Relaxed structures from a DFT study of Cu on Zr's site at the coherent twin boundary through the cations on (111) in ZrN (Fm-3m)

They can include metastable forms and reference structures, such as a clean host or a free molecule. Learned potentials proposed many of the starting structures, and made any amorphous part.

A guest at one site (CuN126Zr125), relaxed in r2SCAN:
252
Lattice="9.7285 0 0 -4.8643 8.4252 0 0 0 37.2119" pbc="T T T"
Zr 1.624 0.938 1.282
Zr 4.861 0.938 1.282
Zr 8.107 0.93 1.268
Zr -0.008 3.75 1.273
Zr 3.243 3.741 1.282
Zr 6.494 3.75 1.273
Zr -1.622 6.544 1.273
Zr 1.627 6.557 1.268
Zr 4.858 6.557 1.268
N 3.243 7.489 2.542
N 0.012 1.882 2.599
N 3.243 1.873 2.597
N 6.473 1.882 2.599
N -1.622 4.681 2.604
N 1.62 4.666 2.599
N 4.866 4.666 2.599
N -3.229 7.495 2.599
N -0.014 7.495 2.599
Zr 8.107 2.804 3.91
Zr 0.004 5.62 3.91
Zr 6.481 5.62 3.91
Zr 3.243 5.661 3.87
Zr 1.659 8.404 3.87
Zr 4.826 8.404 3.87
Zr 3.243 0.036 3.953
Zr 1.652 2.791 3.953
Zr 4.833 2.791 3.953
N 1.555 0.898 5.188
N 4.93 0.898 5.188
N 3.243 3.821 5.188
N 8.107 0.942 5.259
N 0.001 3.745 5.262
N 6.485 3.745 5.262
N -1.622 6.554 5.262
N 1.616 6.55 5.259
N 4.869 6.55 5.259
Zr 3.243 7.489 6.549
Zr 0.052 1.871 6.567
Zr 6.434 1.871 6.567
Zr 1.648 4.637 6.567
Zr 4.837 4.637 6.567
Zr -1.622 4.681 6.595
Zr -3.219 7.535 6.567
Zr -0.025 7.535 6.567
Cu 3.243 1.873 7.036
N 0.005 0.003 7.845
N 6.481 0.003 7.845
N 8.107 2.796 7.833
N 0.011 5.624 7.833
N 3.243 5.612 7.845
N 6.474 5.624 7.833
N 1.581 2.832 7.863
N 4.905 2.832 7.863
N -1.622 8.379 7.863
Zr 1.626 0.939 9.245
Zr 4.859 0.939 9.245
Zr 8.107 0.933 9.239
Zr 3.243 3.739 9.245
Zr 1.624 6.555 9.239
Zr 4.861 6.555 9.239
Zr -0.015 3.753 9.267
Zr 6.5 3.753 9.267
Zr -1.622 6.536 9.267
N -1.622 2.807 10.652
N 1.617 2.812 10.65
N 4.869 2.812 10.65
N -3.244 5.618 10.652
N 0.001 5.618 10.652
N 3.243 5.621 10.655
N -1.622 8.42 10.65
N 1.624 8.424 10.655
N 4.861 8.424 10.655
Zr 0.001 1.871 11.914
Zr 3.243 1.873 11.925
Zr 6.484 1.871 11.914
Zr -1.622 4.681 11.939
Zr 1.623 4.681 11.914
Zr 4.862 4.681 11.914
Zr -3.244 7.491 11.914
Zr 0 7.491 11.914
Zr 3.243 7.489 11.926
N 1.619 0.935 13.236
N 4.866 0.935 13.236
N 8.107 0.937 13.234
N 0.002 3.744 13.235
N 3.243 3.747 13.236
N 6.484 3.744 13.235
N -1.622 6.555 13.235
N 1.621 6.553 13.234
N 4.865 6.553 13.234
Zr 0.002 0.002 14.591
Zr 6.483 0.002 14.591
Zr 1.619 2.81 14.589
Zr 4.867 2.81 14.589
Zr 8.107 2.804 14.593
Zr 0.004 5.619 14.593
Zr 3.243 5.615 14.591
Zr 6.482 5.619 14.593
Zr -1.622 8.423 14.589
N 0.001 1.873 15.908
N 3.243 1.873 15.904
N 6.485 1.873 15.908
N -1.622 4.681 15.904
N 1.622 4.68 15.908
N 4.864 4.68 15.908
N -3.242 7.49 15.908
N -0.001 7.49 15.908
N 3.243 7.489 15.904
Zr 1.621 0.936 17.218
Zr 4.865 0.936 17.218
Zr 8.107 0.938 17.217
Zr 0 3.745 17.219
Zr 3.243 3.746 17.218
Zr 6.485 3.745 17.219
Zr -1.622 6.554 17.219
Zr 1.62 6.553 17.217
Zr 4.865 6.553 17.217
N -0.001 0 18.549
N 3.243 0.001 18.549
N 6.486 0 18.549
N -1.622 2.809 18.549
N 1.622 2.808 18.549
N 4.864 2.808 18.549
N -3.243 5.617 18.549
N 0 5.617 18.549
N 3.243 5.618 18.549
Zr 0 1.873 19.879
Zr 3.243 1.873 19.877
Zr 6.486 1.873 19.879
Zr -1.622 4.681 19.878
Zr 1.621 4.681 19.879
Zr 4.864 4.681 19.879
Zr -3.243 7.489 19.879
Zr 0 7.489 19.879
Zr 3.243 7.489 19.879
N 1.621 0.937 21.19
N 4.864 0.937 21.19
N 8.107 0.936 21.19
N 0 3.745 21.19
N 3.243 3.745 21.19
N 6.486 3.745 21.19
N -1.622 6.553 21.19
N 1.621 6.553 21.19
N 4.864 6.553 21.19
Zr 3.243 0.001 22.51
Zr 6.486 0 22.51
Zr 9.727 0 22.51
Zr -1.622 2.81 22.511
Zr 1.622 2.808 22.51
Zr 4.863 2.808 22.51
Zr -3.242 5.617 22.511
Zr -0.001 5.617 22.511
Zr 3.243 5.618 22.51
N 0.001 1.872 23.863
N 3.243 1.873 23.864
N 6.485 1.872 23.863
N -1.622 4.681 23.862
N 1.622 4.681 23.863
N 4.863 4.681 23.863
N -3.243 7.49 23.863
N 0 7.49 23.863
N 3.243 7.489 23.863
Zr 1.621 0.937 25.172
Zr 4.864 0.937 25.172
Zr 8.107 0.936 25.171
Zr -0.001 3.746 25.171
Zr 3.243 3.745 25.172
Zr 6.486 3.746 25.171
Zr -1.622 6.552 25.171
Zr 1.622 6.553 25.171
Zr 4.864 6.553 25.171
N -0.001 0 26.451
N 3.243 0 26.452
N 6.486 0 26.451
N -1.622 2.809 26.452
N 1.621 2.809 26.452
N 4.864 2.809 26.452
N -3.242 5.617 26.452
N -0.001 5.617 26.452
N 3.243 5.618 26.451
Zr 0 1.872 27.853
Zr 3.243 1.873 27.854
Zr 6.485 1.872 27.853
Zr -1.622 4.681 27.855
Zr 1.622 4.681 27.853
Zr 4.864 4.681 27.853
Zr -3.243 7.49 27.853
Zr 0 7.49 27.853
Zr 3.243 7.489 27.854
N 0 0 29.254
N 3.243 0.001 29.257
N 6.486 0 29.254
N -1.622 2.808 29.257
N 1.622 2.808 29.257
N 4.863 2.808 29.257
N -3.244 5.618 29.257
N 0.001 5.618 29.257
N 3.243 5.617 29.254
Zr 1.618 0.935 30.535
Zr 4.867 0.935 30.535
Zr 8.107 0.936 30.536
Zr 0.001 3.744 30.531
Zr 3.243 3.749 30.535
Zr 6.484 3.744 30.531
Zr -1.622 6.555 30.531
Zr 1.622 6.554 30.536
Zr 4.863 6.554 30.536
N 0.002 1.877 31.844
N 3.243 1.873 31.842
N 6.484 1.877 31.844
N -1.622 4.681 31.846
N 1.618 4.677 31.844
N 4.867 4.677 31.844
N -3.238 7.489 31.844
N -0.005 7.489 31.844
N 3.243 7.489 31.846
Zr 0.001 0.001 33.194
Zr 3.243 0.001 33.199
Zr 6.485 0.001 33.194
Zr 1.622 2.808 33.199
Zr 4.863 2.808 33.199
Zr 8.107 2.8 33.2
Zr 0.007 5.622 33.2
Zr 3.243 5.616 33.194
Zr 6.478 5.622 33.2
N 1.618 0.934 34.517
N 4.868 0.934 34.517
N 8.107 0.94 34.519
N -0.002 3.746 34.512
N 3.243 3.749 34.517
N 6.487 3.746 34.512
N -1.622 6.551 34.512
N 1.619 6.552 34.519
N 4.867 6.552 34.519
Zr 0.003 1.878 35.833
Zr 3.243 1.873 35.832
Zr 6.483 1.878 35.833
Zr -1.622 4.681 35.828
Zr 1.618 4.676 35.833
Zr 4.868 4.676 35.833
Zr -3.237 7.489 35.833
Zr -0.006 7.489 35.833
Zr 3.243 7.489 35.81
N 0.003 0.002 37.15
N 6.483 0.002 37.15
N 3.243 5.614 37.15
N 3.243 0.002 37.166
N 1.623 2.808 37.166
N 4.863 2.808 37.166
N 8.107 2.805 37.156
N 0.003 5.619 37.156
N 6.482 5.619 37.156

A guest at one site (CuN126Zr125), relaxed in r2SCAN:
252
Lattice="9.7285 0 0 -4.8643 8.4252 0 0 0 37.2119" pbc="T T T"
Zr 0.006 3.79 1.239
Zr -1.579 6.536 1.239
Zr 1.589 6.535 1.24
Zr 1.598 0.923 1.319
Zr 4.866 0.936 1.278
Zr 8.133 0.936 1.313
Zr 3.243 3.747 1.278
Zr 6.481 3.742 1.282
Zr 4.876 6.576 1.313
N 0.005 1.919 2.551
N 3.242 1.872 2.59
N 6.486 1.871 2.594
N -1.632 4.675 2.593
N 1.628 4.674 2.597
N 4.863 4.682 2.594
N -3.2 7.47 2.551
N -0.003 7.499 2.597
N 3.221 7.477 2.56
Zr -1.59 2.779 3.886
Zr 1.589 2.762 3.894
Zr 4.864 2.809 3.916
Zr -0.003 5.616 3.893
Zr 3.242 5.625 3.892
Zr -3.254 5.659 3.886
Zr -1.678 8.421 3.894
Zr 1.627 8.421 3.892
Cu 4.476 8.201 4.144
N -0.004 3.74 5.245
N 6.481 3.742 5.249
N -1.628 6.552 5.245
N 1.62 6.552 5.25
N 4.863 0.937 5.252
N 1.678 0.969 5.278
N 8.058 0.971 5.276
N 3.243 3.744 5.252
N 4.87 6.493 5.276
Zr 0.01 1.854 6.528
Zr -3.254 7.508 6.528
Zr 3.259 1.882 6.605
Zr 6.472 1.878 6.608
Zr -1.628 4.677 6.554
Zr 1.615 4.675 6.553
Zr 4.862 4.666 6.608
Zr -0.009 7.487 6.553
Zr 3.237 7.486 6.565
N -1.614 2.802 7.826
N 1.612 2.801 7.83
N -3.245 5.627 7.826
N -0.004 5.615 7.83
N 3.239 5.623 7.831
N -1.633 8.421 7.83
N 1.624 8.419 7.831
N 4.861 8.424 7.83
N 4.87 2.812 7.858
Zr 1.616 0.933 9.235
Zr 4.863 0.93 9.24
Zr 8.11 0.935 9.236
Zr -0.003 3.743 9.233
Zr 3.237 3.747 9.24
Zr 6.489 3.747 9.242
Zr -1.624 6.552 9.233
Zr 1.616 6.55 9.237
Zr 4.865 6.556 9.236
N 3.24 0.002 10.638
N 6.486 0.002 10.639
N 1.621 2.805 10.638
N 4.863 2.808 10.646
N 8.105 2.806 10.638
N -0.002 5.616 10.637
N 3.244 5.617 10.639
N 6.482 5.617 10.638
N 4.862 8.424 10.639
Zr -0.001 1.873 11.925
Zr 3.241 1.872 11.931
Zr 6.484 1.871 11.931
Zr -1.621 4.681 11.927
Zr 1.618 4.68 11.929
Zr 4.862 4.68 11.931
Zr -3.243 7.488 11.925
Zr -0.002 7.487 11.929
Zr 3.241 7.488 11.924
N 1.619 0.935 13.232
N 4.863 0.935 13.231
N 8.107 0.935 13.232
N -0.002 3.743 13.231
N 3.241 3.745 13.231
N 6.485 3.745 13.231
N -1.624 6.553 13.231
N 1.622 6.553 13.23
N 4.863 6.554 13.232
Zr -0.001 0 14.582
Zr 3.243 0 14.582
Zr 6.484 -0.001 14.582
Zr -1.622 2.809 14.582
Zr 1.621 2.809 14.582
Zr 4.863 2.808 14.583
Zr -3.243 5.616 14.582
Zr -0.001 5.617 14.581
Zr 3.241 5.616 14.582
N -0.001 1.873 15.905
N 3.242 1.872 15.906
N 6.486 1.872 15.906
N -1.622 4.681 15.907
N 1.62 4.681 15.907
N 4.864 4.681 15.906
N -3.243 7.489 15.905
N -0.001 7.489 15.907
N 3.242 7.489 15.906
Zr 1.621 0.936 17.219
Zr 4.864 0.937 17.218
Zr 8.107 0.936 17.219
Zr -0.001 3.744 17.219
Zr 3.243 3.745 17.218
Zr 6.485 3.744 17.218
Zr -1.622 6.553 17.219
Zr 1.621 6.553 17.219
Zr 4.864 6.553 17.219
N 0 0 18.548
N 3.243 0.001 18.548
N 6.485 0.001 18.548
N -1.622 2.809 18.548
N 1.622 2.809 18.548
N 4.864 2.809 18.548
N -3.243 5.617 18.548
N 0 5.617 18.546
N 3.243 5.617 18.548
Zr 0 1.873 19.876
Zr 3.242 1.872 19.876
Zr 6.486 1.873 19.876
Zr -1.62 4.682 19.876
Zr 1.62 4.682 19.876
Zr 4.864 4.681 19.876
Zr -3.243 7.489 19.876
Zr 0 7.488 19.876
Zr 3.243 7.489 19.876
N 1.621 0.936 21.189
N 4.865 0.937 21.188
N 8.108 0.936 21.189
N 0 3.745 21.19
N 3.243 3.745 21.188
N 6.486 3.745 21.188
N -1.622 6.554 21.19
N 1.622 6.554 21.19
N 4.864 6.554 21.189
Zr 0 0.001 22.512
Zr 3.244 0.002 22.512
Zr 6.485 0.001 22.512
Zr -1.622 2.809 22.512
Zr 1.623 2.809 22.512
Zr 4.865 2.809 22.513
Zr -3.243 5.617 22.512
Zr 0.001 5.617 22.511
Zr 3.244 5.616 22.512
N 0.001 1.873 23.863
N 3.243 1.873 23.864
N 6.487 1.873 23.864
N -1.62 4.682 23.863
N 1.622 4.682 23.863
N 4.865 4.682 23.864
N -3.242 7.49 23.863
N 0.001 7.489 23.863
N 3.243 7.49 23.863
Zr 1.622 0.937 25.17
Zr 4.865 0.938 25.169
Zr 8.108 0.937 25.17
Zr 0.001 3.746 25.17
Zr 3.244 3.745 25.169
Zr 6.486 3.745 25.169
Zr -1.62 6.554 25.17
Zr 1.622 6.554 25.169
Zr 4.865 6.554 25.17
N 0.001 0.001 26.451
N 3.244 0 26.453
N 6.487 0 26.453
N -1.62 2.809 26.453
N 1.622 2.809 26.453
N 4.865 2.809 26.454
N -3.242 5.618 26.453
N 0.001 5.618 26.454
N 3.244 5.618 26.453
Zr 0.001 1.874 27.855
Zr 3.244 1.874 27.855
Zr 6.487 1.874 27.855
Zr -1.621 4.682 27.856
Zr 1.623 4.682 27.856
Zr 4.866 4.682 27.855
Zr -3.241 7.49 27.855
Zr 0.001 7.491 27.856
Zr 3.244 7.49 27.855
N 0.002 0.001 29.256
N 3.243 0.002 29.257
N 6.488 0.003 29.258
N -1.62 2.808 29.258
N 1.623 2.808 29.257
N 4.866 2.81 29.261
N -3.243 5.618 29.258
N 0.001 5.618 29.26
N 3.246 5.618 29.258
Zr 1.623 0.937 30.534
Zr 4.866 0.935 30.534
Zr 8.109 0.937 30.535
Zr 0.002 3.746 30.531
Zr 3.242 3.747 30.534
Zr 6.49 3.747 30.535
Zr -1.619 6.554 30.531
Zr 1.623 6.554 30.531
Zr 4.866 6.555 30.535
N 0.002 1.877 31.845
N 3.246 1.875 31.842
N 6.486 1.875 31.842
N -1.623 4.68 31.845
N 1.627 4.68 31.845
N 4.866 4.68 31.842
N -3.238 7.489 31.845
N 0.002 7.495 31.845
N 3.242 7.489 31.844
Zr 0.002 0.002 33.204
Zr 3.242 0.004 33.201
Zr 6.491 0.005 33.2
Zr -1.621 2.807 33.2
Zr 1.624 2.806 33.201
Zr 4.867 2.81 33.2
Zr -3.244 5.619 33.2
Zr 0.002 5.618 33.187
Zr 3.249 5.62 33.2
N 1.626 0.939 34.522
N 4.865 0.936 34.514
N 8.109 0.937 34.523
N 0.002 3.743 34.514
N 3.243 3.746 34.514
N 6.49 3.748 34.515
N -1.622 6.556 34.514
N 1.627 6.557 34.514
N 4.866 6.554 34.523
Zr 0.003 1.872 35.828
Zr 3.247 1.875 35.835
Zr 6.486 1.874 35.831
Zr -1.617 4.684 35.828
Zr 1.623 4.685 35.825
Zr 4.866 4.68 35.831
Zr -3.242 7.492 35.828
Zr 0.004 7.489 35.825
Zr 3.246 7.491 35.834
N 0.007 5.621 37.107
N 0.002 0.002 37.167
N 3.233 0.005 37.164
N 6.499 0.006 37.168
N -1.617 2.8 37.166
N 1.62 2.798 37.164
N 4.865 2.809 37.162
N -3.248 5.625 37.166
N 3.254 5.626 37.168

A guest at one site (CuN126Zr125), relaxed in r2SCAN:
252
Lattice="9.7285 0 0 -4.8643 8.4252 0 0 0 37.2119" pbc="T T T"
Cu 1.621 0.484 1.062
Zr 1.621 6.554 1.248
Zr 4.822 0.942 1.288
Zr 8.15 0.942 1.288
Zr 0.029 3.694 1.279
Zr 3.214 3.694 1.279
Zr 6.486 3.742 1.279
Zr -1.625 6.56 1.281
Zr 4.868 6.56 1.281
N -0.041 1.903 2.629
N 3.284 1.903 2.629
N 6.486 1.86 2.57
N -1.61 4.684 2.566
N 1.621 4.682 2.584
N 4.853 4.684 2.566
N -3.243 7.459 2.624
N 0 7.487 2.58
N 3.242 7.487 2.58
Zr 0.02 0.027 3.859
Zr 3.222 0.027 3.859
Zr 1.621 2.772 3.854
Zr 4.915 2.845 3.933
Zr 8.056 2.845 3.933
Zr -0.002 5.619 3.898
Zr 3.245 5.619 3.898
Zr 6.486 5.561 3.932
Zr 1.621 8.42 3.895
N 1.621 0.939 5.246
N 4.849 0.931 5.244
N 8.123 0.931 5.244
N 0.014 3.737 5.245
N 3.229 3.737 5.245
N -1.621 6.573 5.242
N 1.621 6.554 5.249
N 4.864 6.573 5.242
N 6.486 3.753 5.309
Zr 0.002 1.875 6.564
Zr 3.241 1.875 6.564
Zr 6.486 1.889 6.558
Zr -1.633 4.678 6.563
Zr 1.621 4.692 6.564
Zr 4.876 4.678 6.563
Zr -3.243 7.494 6.558
Zr 0.007 7.487 6.568
Zr 3.236 7.487 6.568
N 0.001 0.003 7.834
N 3.242 0.003 7.834
N 6.486 0.005 7.839
N -1.618 2.809 7.845
N 1.621 2.811 7.835
N 4.861 2.809 7.845
N -3.243 5.624 7.845
N -0.001 5.619 7.84
N 3.243 5.619 7.84
Zr 1.621 0.938 9.241
Zr 4.864 0.938 9.241
Zr 8.107 0.938 9.241
Zr 0.001 3.747 9.241
Zr 3.241 3.747 9.241
Zr -1.621 6.557 9.241
Zr 1.621 6.555 9.245
Zr 4.864 6.557 9.241
Zr 6.486 3.747 9.251
N -0.002 0.002 10.644
N 3.244 0.002 10.644
N 6.486 0.002 10.645
N -1.62 2.809 10.646
N 1.621 2.812 10.644
N 4.862 2.809 10.646
N -3.243 5.621 10.646
N 0 5.619 10.645
N 3.243 5.619 10.645
Zr 0 1.874 11.925
Zr 3.243 1.874 11.925
Zr 6.486 1.874 11.927
Zr -1.621 4.683 11.927
Zr 1.621 4.683 11.93
Zr 4.864 4.683 11.927
Zr -3.243 7.491 11.926
Zr 0 7.491 11.93
Zr 3.243 7.491 11.93
N 1.621 0.938 13.232
N 4.864 0.939 13.234
N 8.107 0.939 13.234
N -0.001 3.745 13.234
N 3.244 3.745 13.234
N 6.486 3.746 13.234
N -1.622 6.554 13.234
N 1.621 6.555 13.234
N 4.865 6.554 13.234
Zr 0.001 0.002 14.585
Zr 3.242 0.002 14.585
Zr 6.486 0 14.585
Zr -1.621 2.81 14.586
Zr 1.621 2.809 14.585
Zr 4.864 2.81 14.586
Zr -3.243 5.618 14.586
Zr 0.001 5.619 14.585
Zr 3.242 5.619 14.585
N 0 1.873 15.908
N 3.243 1.873 15.908
N 6.486 1.873 15.907
N -1.621 4.682 15.908
N 1.621 4.682 15.909
N 4.864 4.682 15.908
N -3.243 7.49 15.908
N 0 7.49 15.909
N 3.243 7.49 15.909
Zr 1.621 0.937 17.221
Zr 4.865 0.938 17.221
Zr 8.106 0.938 17.221
Zr -0.001 3.746 17.221
Zr 3.243 3.746 17.221
Zr 6.486 3.745 17.22
Zr -1.622 6.553 17.221
Zr 1.621 6.554 17.221
Zr 4.865 6.553 17.221
N 0 0.001 18.548
N 3.243 0.001 18.548
N 6.486 0 18.55
N -1.622 2.809 18.55
N 1.621 2.809 18.548
N 4.865 2.809 18.55
N -3.243 5.617 18.55
N 0 5.618 18.55
N 3.242 5.618 18.55
Zr 0 1.872 19.878
Zr 3.242 1.872 19.878
Zr 6.486 1.873 19.878
Zr -1.622 4.681 19.878
Zr 1.621 4.68 19.878
Zr 4.865 4.681 19.878
Zr -3.243 7.49 19.878
Zr -0.001 7.49 19.878
Zr 3.244 7.49 19.878
N 1.621 0.936 21.192
N 4.865 0.936 21.191
N 8.107 0.936 21.191
N 0 3.745 21.192
N 3.243 3.745 21.192
N 6.486 3.745 21.192
N -1.621 6.553 21.191
N 1.621 6.553 21.192
N 4.864 6.553 21.191
Zr 0 0 22.513
Zr 3.243 0 22.513
Zr 6.486 0.001 22.513
Zr -1.621 2.808 22.513
Zr 1.621 2.808 22.513
Zr 4.864 2.808 22.513
Zr -3.243 5.617 22.513
Zr -0.001 5.616 22.513
Zr 3.244 5.616 22.513
N 0 1.872 23.865
N 3.243 1.872 23.865
N 6.486 1.872 23.865
N -1.622 4.68 23.865
N 1.621 4.681 23.865
N 4.864 4.68 23.865
N -3.243 7.489 23.864
N 0 7.489 23.865
N 3.242 7.489 23.865
Zr 1.621 0.936 25.171
Zr 4.864 0.936 25.172
Zr 8.107 0.936 25.172
Zr 0 3.744 25.172
Zr 3.243 3.744 25.172
Zr 6.486 3.744 25.172
Zr -1.622 6.552 25.172
Zr 1.621 6.553 25.171
Zr 4.865 6.552 25.172
N 0 -0.001 26.455
N 3.243 -0.001 26.455
N -1.621 2.807 26.453
N 1.621 2.808 26.455
N 4.864 2.807 26.453
N -3.243 5.617 26.453
N 0.001 5.617 26.454
N 3.242 5.617 26.454
N 1.621 8.423 26.454
Zr 0 1.871 27.857
Zr 3.243 1.871 27.857
Zr 6.486 1.871 27.857
Zr -1.621 4.68 27.857
Zr 1.621 4.679 27.857
Zr 4.864 4.68 27.857
Zr -3.243 7.488 27.857
Zr 0 7.488 27.857
Zr 3.243 7.488 27.857
N 6.486 0.001 29.26
N 1.621 2.809 29.261
N 4.866 2.808 29.256
N 8.106 2.808 29.256
N -0.002 5.615 29.26
N 3.244 5.615 29.26
N 6.486 5.614 29.256
N -1.62 8.423 29.261
N 4.863 8.423 29.261
Zr 1.621 0.935 30.538
Zr 4.863 0.94 30.537
Zr 8.108 0.94 30.537
Zr -0.005 3.74 30.536
Zr 3.248 3.74 30.536
Zr 6.486 3.743 30.547
Zr -1.626 6.549 30.535
Zr 4.869 6.549 30.535
Zr 1.621 6.553 30.521
N 6.486 1.866 31.842
N -1.614 4.681 31.842
N 1.621 4.681 31.842
N 4.857 4.681 31.842
N 0.002 7.486 31.841
N 3.241 7.486 31.841
N 0.001 1.872 31.851
N 3.242 1.872 31.851
N -3.243 7.489 31.85
Zr 0 0.001 33.205
Zr 3.243 0.001 33.205
Zr 6.486 0.003 33.199
Zr 1.621 2.8 33.206
Zr 4.869 2.807 33.199
Zr 8.102 2.807 33.199
Zr -0.005 5.615 33.203
Zr 3.248 5.615 33.203
Zr 6.486 5.607 33.194
N 1.621 0.933 34.53
N 4.849 0.939 34.531
N 8.122 0.939 34.531
N 0.004 3.729 34.525
N 3.239 3.729 34.525
N 6.486 3.74 34.532
N -1.63 6.557 34.526
N 1.621 6.559 34.479
N 4.873 6.557 34.526
Zr 6.486 1.858 35.833
Zr -1.614 4.678 35.833
Zr 1.621 4.718 35.797
Zr 4.857 4.678 35.833
Zr -3.243 7.486 35.832
Zr 0.027 7.471 35.794
Zr 3.216 7.471 35.794
Zr 0.025 1.87 35.867
Zr 3.218 1.87 35.867
N 1.621 2.867 37.126
N -1.572 8.406 37.126
N 4.815 8.406 37.126
N 6.486 0.006 37.167
N 4.864 2.804 37.162
N 8.108 2.804 37.162
N -0.007 5.611 37.165
N 3.25 5.611 37.165
N 6.486 5.611 37.16
